Compound, Case, Method, Remark, Enthalpy at 298 K relative to the separated reactants [kJ/mol]
intermediate in the gas-phase formation of MoBr3Cl and AlBrCl2 from MoBr4 and AlCl3 via ligand exchange, "triplet state, old and new bonds both present", PW6B95-D3(BJ)//ωB97X-D3(BJ), not checked against measurements, -79.1
product complex of the gas-phase reaction Hf(N(CH3)2)4 + cyclo[NHSiH2NHSiH2] → Hf(cyclo[NSiH2NHSiH2])(N(CH3)2)3 + HN(CH3)2, singlet; second reactant: a molecular model of a silazane ring of two Si; surface modeled: silicon nitride, PW6B95-D3(BJ)//ωB97X-D3(BJ), not checked against measurements; a structure keeps a stray imaginary mode, -101.0
reactant complex of the gas-phase oxidative addition Ir(MeCp) + HI → IrH(MeCp)I, triplet electronic state, PW6B95-D3(BJ)//ωB97X-D3(BJ), not checked against measurements; strong spin-orbit coupling is left out, -120.2
an intermediate of the gas-phase ligand exchange MoO2Cl2 + Al(N(CH3)2)3 → MoO2(N(CH3)2)Cl + Al(N(CH3)2)2Cl, "singlet, with both the old and the new bonds", r2SCAN-D4//ωB97X-D3(BJ), not checked against measurements, -131.3
reactant complex for HfI4 + Si(OCH3)(OSiH3)3 → Hf(OSi(OSiH3)3)I3 + CH3I in the gas phase, singlet; second reactant: a molecular model of a methoxy group; surface modeled: silica, PBE0-D3(BJ)//ωB97X-D3(BJ), not checked against measurements, -91.4
the reactant complex of the gas-phase reaction MoCl5 + Si(OH)(OSiH3)3 → Mo(OH)Cl4 + SiCl(OSiH3)3, doublet; second reactant: a molecular model of a lone silanol; surface modeled: silica, PW6B95-D3(BJ)//ωB97X-D3(BJ), not checked against measurements, -78.8
product complex of the gas-phase reaction Hf(CH3)2Cp2 + SiH(OSiH3)3 → Hf(Si(OSiH3)3)(CH3)2Cp + CpH, singlet; second reactant: a molecular model of a hydride; surface modeled: silica, PBE0-D3(BJ)//ωB97X-D3(BJ), not checked against measurements, 171.0
reactant complex of the gas-phase reaction MoO2Br2 + Si(NH2)4 → MoO2(NHSi(NH2)3)Br + HBr, singlet; second reactant: a molecular model of an amino group; surface modeled: silicon nitride, PBE0-D3(BJ)//ωB97X-D3(BJ), not checked against measurements, -104.4
reactant complex of the gas-phase oxidative addition Ir(Me-amd)(CO) + HCl → IrH(Me-amd)Cl(CO), "singlet; Me-amd: N,N'-dimethylacetamidinate", r2SCAN-D4//ωB97X-D3(BJ), not checked against measurements, -88.4
product complex of the gas-phase silylation Ru(CH3)Cp(CO)2 + SiH4 → Ru(SiH3)(CH3)(CO)2 + CpH, S = 0, r2SCAN-D4//ωB97X-D3(BJ), not checked against measurements, 44.1
the reactant complex of the gas-phase oxygen transfer Co(CO)2(NO) + N2O → CoO(CO)2(NO) + N2, singlet, r2SCAN-D4//ωB97X-D3(BJ), not checked against measurements; spin-contaminated, -65.5
gas-phase SnCl2···AlH3 adduct formed prior to ligand exchange to SnHCl and AlH2Cl, S = 0, r2SCAN-D4//ωB97X-D3(BJ), not checked against measurements, -31.5
product complex of the gas-phase protolysis Ni(CH2CHCH2)Cp + CH3OH → Ni(CH2CHCH2)(CH3O) + CpH, S = 0, PW6B95-D3(BJ)//ωB97X-D3(BJ), not checked against measurements, 67.6
product complex of the gas-phase ligand exchange Nb((CH3)3CN)(N(CH3)2)3 + SiH2Cl2 → Nb((CH3)3CN)(N(CH3)2)2Cl + SiH2ClN(CH3)2, S = 0, r2SCAN-D4//ωB97X-D3(BJ), not checked against measurements, -132.6
intermediate in the gas-phase formation of TiHI3 and BH2I from TiI4 and BH3 via ligand exchange, "2S+1 = 1, both reactant-side and product-side bonds present", ωB97M-V//ωB97X-D3(BJ), not checked against measurements, -69.1
reactant complex of the gas-phase abstraction CuCl + SiH3 → Cu + SiH3Cl, 2S+1 = 2, PBE0-D3(BJ)//ωB97X-D3(BJ), not checked against measurements, -123.3
product complex of the gas-phase ligand exchange Pt(acac)2 + Al(CH3)3 → Pt(acac)(CH3) + Al(acac)(CH3)2, singlet; acac: acetylacetonate, ωB97M-V//ωB97X-D3(BJ), not checked against measurements, -290.5
reactant complex of the gas-phase protolysis MoH2Cp2 + HCl → MoHCp2Cl + H2, S = 0, r2SCAN-D4//ωB97X-D3(BJ), not checked against measurements, -37.0
Ni(PF3)3···H2O precursor complex on the gas-phase oxidative-addition pathway to NiH(OH)(PF3)3, S = 0, PBE0-D3(BJ)//ωB97X-D3(BJ), not checked against measurements, -45.4
reactant complex of the gas-phase addition Nb((CH3)3CN)(N(CH3)2)3 + HCl → Nb((CH3)3CNH)(N(CH3)2)3Cl, S = 0, PBE0-D3(BJ)//ωB97X-D3(BJ), not checked against measurements, -39.9
product complex of the gas-phase reaction Hf(N(CH3)2)4 + Si(OH)(NH2)3 → Hf(OSi(NH2)3)(N(CH3)2)3 + HN(CH3)2, singlet; second reactant: a molecular model of a silanol on nitride; surface modeled: silicon nitride, r2SCAN-D4//ωB97X-D3(BJ), not checked against measurements, -164.0
post-reaction complex of the abstraction Nb(CH3)3Cl2 + H → Nb(CH3)3Cl + HCl in the gas phase, 2S+1 = 2, r2SCAN-D4//ωB97X-D3(BJ), not checked against measurements, -33.5
gas-phase TaCl5 + SiCl3 abstraction product complex before separation into TaCl4 and SiCl4, 2S+1 = 2, r2SCAN-D4//ωB97X-D3(BJ), not checked against measurements; strong spin-orbit coupling is left out, -57.5
reactant complex for WCl5 + Si(OH)(OSiH3)3 → W(OSi(OSiH3)3)Cl4 + HCl in the gas phase, doublet; second reactant: a molecular model of a lone silanol; surface modeled: silica, ωB97M-V//ωB97X-D3(BJ), not checked against measurements; strong spin-orbit coupling is left out, -87.5
an intermediate of the gas-phase ligand exchange Cu(iPr-amd) + Al(CH3)3 → Cu(CH3) + Al(iPr-amd)(CH3)2, "singlet, with both the old and the new bonds; iPr-amd: N,N'-diisopropylacetamidinate", PW6B95-D3(BJ)//ωB97X-D3(BJ), not checked against measurements, -228.1
an intermediate of the gas-phase ligand exchange IrF6 + Al(CH3)3 → Ir(CH3)F5 + Al(CH3)2F, "quartet, whose only reacting bonds are the old Ir-F and the new Al-F", PBE0-D3(BJ)//ωB97X-D3(BJ), not checked against measurements; strong spin-orbit coupling is left out, -213.2
intermediate in the gas-phase protonolysis reaction RhCl(PF3)2 + N2H4 → Rh(NH2NH)(PF3)2 + HCl, "spin multiplicity 1, reacting bonds limited to the existing H-N and the new Rh-N", PW6B95-D3(BJ)//ωB97X-D3(BJ), not checked against measurements, -51.8
complex of MoO2(C2H5)I with Zn(C2H5)I formed when MoO2I2 and Zn(C2H5)2 exchange ligands in the gas phase, S = 0, r2SCAN-D4//ωB97X-D3(BJ), not checked against measurements, -95.8
the product complex of the gas-phase silylation TaF5 + SiHCl3 → Ta(SiCl3)F4 + HF, singlet, PBE0-D3(BJ)//ωB97X-D3(BJ), not checked against measurements, 119.0
the reactant complex of the gas-phase ligand exchange MoCl5 + AlH(CH3)2 → MoHCl4 + Al(CH3)2Cl, doublet, ωB97M-V//ωB97X-D3(BJ), not checked against measurements, -37.7
reactant complex (RC) of Si(OCH3)3(CH2CH2CH3)(g) + cyclo[OSiH2OSiH2OSiH2OSiH2](g) → Si(OCH3)2(CH2CH2CH3)(OSiH2OSiH2OSiH2OSiH2OCH3)(g), singlet; second reactant: a molecular model of a siloxane ring of four Si; surface modeled: silica, r2SCAN-D4//ωB97X-D3(BJ), not checked against measurements, -41.6
product complex of the gas-phase ligand exchange AlCl3 + Al(N(CH3)2)3 → Al(N(CH3)2)Cl2 + Al(N(CH3)2)2Cl, S = 0, PBE0-D3(BJ)//ωB97X-D3(BJ), not checked against measurements, -298.2